Simulation summary

## wurtzite GaN (P63mc), Pb on Ga's site, charge 0, spin 1/2, about C3v symmetry, nucleus: Ga with 4 N at 1.92 to 1.96 Å, 3.96 Å from the atom with the most spin, mean of 6 alike
PBEsol on HSE06 geometries results
remark: the isotropic part lacks core polarization
⁶⁹Ga isotropic hyperfine coupling: -10.7 MHz
b(⁶⁹Ga) (axial hf term, A∥ = a + 2b): 0.43 MHz

## beta-Ga2O3 (C2/m), C on O's site next to Mg on Ga's site, charge +2, spin 1/2, on the O site with 3 Ga at a mean 1.91 Å and the Ga site with 6 O at a mean 2.00 Å, about C1 symmetry, nucleus: Ga with 5 O at 1.88 to 2.05 Å, 2.49 Å from the atom with the most spin
r2SCAN on HSE06 geometries results
remark: the isotropic part lacks core polarization; in a test radical the isotropic part was over 25% off the all-electron value
⁶⁹Ga isotropic hyperfine coupling: -34.4 MHz
b(⁶⁹Ga) (axial hf term, A∥ = a + 2b): 6.69 MHz

## zinc-blende GaAs (F-43m), Si on Ga's site next to a vacancy of As, charge +1, spin 1/2, about Cs symmetry, nucleus: Ga with 3 As at 2.49 to 2.59 Å, 3.73 Å from the atom with the most spin, mean of 2 alike
HSE06 results
remark: this charge is never the stable one; the isotropic part lacks core polarization
⁶⁹Ga isotropic hyperfine coupling: 267 MHz
b(⁶⁹Ga) (axial hf term, A∥ = a + 2b): 9.25 MHz